Simulation summary

Compound  Symmetry  Case  Method  Principal ⁹Be hyperfine value (smallest in size) [MHz]  Principal ⁹Be hyperfine value (middle in size) [MHz]  Principal ⁹Be hyperfine value (largest in size) [MHz]
wurtzite aluminium nitride  #186  defect pair of Al-site Be and Al-site Si, charge +1, spin 1/2, about Cs symmetry, nucleus: Be with 3 N at 1.70 to 1.78 Å, part of the defect, 2.59 Å from the atom with the most spin  HSE06  0.35  2.18  2.29